Calculated properties

Compound  Functional  Remark  Insulator density [g/cm³]  Insulator's optical permittivity
GaN/a-P2Si2O9 interface  r²SCAN  a learned potential made the glass  2.057  2.039
Ge/a-La0.8Al0.2O1.5 interface  r²SCAN  a learned potential made the glass; this method failed its lab check  5.614  3.909
Si/a-Si0.7Sc0.3O1.85 interface  r²SCAN  a learned potential made the glass; this method failed its lab check  2.528  2.528
GaN/a-Ga0.6Ti0.4O1.7 interface  r²SCAN  a learned potential made the glass  4.125  3.747